[HSE06] Mg3Zn2In, (110)-oriented film, around 9 Å in thickness, indices relative to the ordered structure's axes, outermost Mg exchanged for Li: DOS near EF (about ±0.2 eV) = 0.298 states/eV per atom
[MVS] RuCuAl3 [I4mm, #107]: DOS near EF (about ±0.2 eV) = 0.231 states/eV per atom
[HSE06] NdAgSn [P6_3mc, #186]: DOS near EF (about ±0.2 eV) = 1.512 states/eV per atom, spin polarization near the Fermi level = 73.61 %, maximum local spin moment = 3.439 Bohr magnetons
[r2SCAN] PtAu8 [I4/mmm, #139]: DOS near EF (about ±0.2 eV) = 0.279 states/eV per atom
[rev-vdW-DF2] Hf6CuZn5 [Immm], (001) surface, 13.8 Å film: DOS near EF (about ±0.2 eV) = 0.785 states/eV per atom
[PBEsol] Ca5Zn4Ge, (110) film, about 10 Å thick (on the ordered crystal's own axes): DOS near EF (about ±0.2 eV) = 0.768 states/eV per atom
[r2SCAN+SOC] TiNbMo4 [Cmmm, #65], (100) surface, slab thickness = 8.9 Å: DOS near EF (about ±0.2 eV) = 0.831 states/eV per atom
[PBEsol] Sc5CuZn4 [P4/mmm, #123]: DOS near EF (about ±0.2 eV) = 0.898 states/eV per atom, VRH shear modulus G = 46.45 GPa, polycrystalline Young's modulus (Hill) = 118.2 GPa, C11 = 122.1 GPa, C12 = 68.90 GPa, C13 = 69.07 GPa
[HSE06] LaPt3Sb [I4mm], (100) surface, 12.5 Å film: DOS near EF (about ±0.2 eV) = 0.395 states/eV per atom
[r2SCAN] CsCl-type YAl, (110) surface, slab thickness = 10.1 Å: DOS near EF (about ±0.2 eV) = 0.551 states/eV per atom
[HSEsol] Ti2PdCu2 [P4/nmm, #129], (110) surface, slab thickness = 9.0 Å: DOS near EF (about ±0.2 eV) = 0.487 states/eV per atom
[HISS+SOC] SrMgPd2Ga [I-4m2]: DOS near EF (about ±0.2 eV) = 0.382 states/eV per atom
[EV93] ScHf5C6 [C2/m, #12], (010) surface, slab thickness = 14.7 Å: DOS near EF (about ±0.2 eV) = 0.316 states/eV per atom
[WC] SrMgAg2In2 [P-3m1, #164], (10-10) surface, slab thickness = 12.3 Å: DOS near EF (about ±0.2 eV) = 0.544 states/eV per atom
[WC] Sr4RhPt [C2/c, #15], (001) surface, slab thickness = 11.1 Å: DOS near EF (about ±0.2 eV) = 0.467 states/eV per atom
[r2SCAN] Ti2FeIr [P4/mmm, #123], (110) surface, slab thickness = 4.2 Å (remark: doubtful): DOS near EF (about ±0.2 eV) = 0.794 states/eV per atom, spin polarization near the Fermi level = -33.09 %, maximum local spin moment = 2.550 Bohr magnetons